{"formula": "orthorhombic U2TlSe6", "sg": "Immm", "xc": "DFT (PBEsol)", "net magnetization [μ_B/atom]": 0.39}
{"formula": "monoclinic Co2Pt", "sg": "C2/m", "xc": "hybrid DFT (HSE06)", "net magnetization [μ_B/atom]": 1.52}
{"formula": "monoclinic MnNiS4", "sg": "C2/m", "xc": "rev-vdW-DF2", "net magnetization [μ_B/atom]": 0.40}
{"formula": "AlB2-type CrB2", "sg": "P6/mmm", "case": "(10-11) surface, 3.9 Å film", "xc": "BLYP+SOC", "net magnetization [μ_B/atom]": 0.25}
{"formula": "A-type Pu2O3", "xc": "DFT (r2SCAN)", "net magnetization [μ_B/atom]": 2.00}
{"formula": "monoclinic MgSnFeF6 (100) surface", "sg": "C2", "case": "5.3 Å film", "xc": "hybrid DFT (HSE06)", "net magnetization [μ_B/atom]": 0.44}
{"formula": "trigonal RbMgCrF6", "sg": "P312", "xc": "TASK", "net magnetization [μ_B/atom]": 0.33}
{"formula": "tetragonal EuIn2Ir4Ge4", "sg": "I-42m", "xc": "DFT (r2SCAN)", "net magnetization [μ_B/atom]": 0.63}
{"formula": "monoclinic Zr2VS4Te2", "sg": "Cm", "case": "freestanding sheet, 1 layer", "xc": "HSE06+D3(BJ)", "net magnetization [μ_B/atom]": 0.20}
{"formula": "orthorhombic CaNi2O5 (100) surface", "sg": "Pmmn", "case": "8.9 Å film", "xc": "DFT (PBEsol)", "remark": "doubtful: the cells may be in different spin or electronic states, so their differences needn't come from the stated change", "net magnetization [μ_B/atom]": 0.04}
{"formula": "tetragonal MnSn4Te5 (110) surface", "sg": "I4", "case": "20.7 Å film", "xc": "HSE12s", "remark": "not the ground state", "net magnetization [μ_B/atom]": 0.50}
{"formula": "monoclinic NdSBr", "sg": "P2_1/c", "xc": "HSE12s", "net magnetization [μ_B/atom]": 1.00}
{"formula": "triclinic Zn3CoTe4O12", "sg": "P-1", "xc": "N12", "net magnetization [μ_B/atom]": 0.15}
{"formula": "monoclinic GdNbO4 (110) surface", "case": "4.8 Å film", "xc": "DFT (PBEsol)", "net magnetization [μ_B/atom]": 1.17}
{"formula": "BaCaZn", "case": "(110)-cut slab, about 11 Å thick, with Eu for the outermost Ba", "xc": "optPBE-vdW", "net magnetization [μ_B/atom]": 1.21}
{"formula": "TiCoRhAl", "sg": "I-4m2", "xc": "hybrid DFT (HSE06)", "net magnetization [μ_B/atom]": 0.25}
{"formula": "orthorhombic EuI2 (001) surface", "sg": "Pbca", "case": "8.1 Å film", "xc": "DFT (r2SCAN)", "net magnetization [μ_B/atom]": 2.33}
{"formula": "monoclinic Ru3Co2Ni2 (010) surface", "sg": "Cm", "case": "6.4 Å film", "xc": "BEEF-vdW", "net magnetization [μ_B/atom]": 0.48}
{"formula": "hexagonal UHg2", "sg": "P6/mmm", "xc": "WC", "net magnetization [μ_B/atom]": 1.07}
{"formula": "monoclinic CrSb3Se6S2", "sg": "C2/m", "xc": "r2SCAN+rVV10", "net magnetization [μ_B/atom]": 0.18}
{"formula": "tetragonal EuCuGa3 (100) surface", "sg": "I4mm", "case": "8.4 Å film", "xc": "hybrid DFT (HSE06)", "remark": "not the ground state", "net magnetization [μ_B/atom]": 1.46}
{"formula": "tetragonal Ni8Cu (110) surface", "sg": "I4/mmm", "case": "15.6 Å film", "xc": "DFT (r2SCAN)", "net magnetization [μ_B/atom]": 0.64}
{"formula": "tetragonal Fe5PtPdNi3 (110) surface", "sg": "P4mm", "case": "7.3 Å film", "xc": "hybrid DFT (HSE06)", "net magnetization [μ_B/atom]": 1.92}
{"formula": "L12 Fe3Ga (311) surface", "case": "6.5 Å film", "xc": "DFT (r2SCAN)", "net magnetization [μ_B/atom]": 1.97}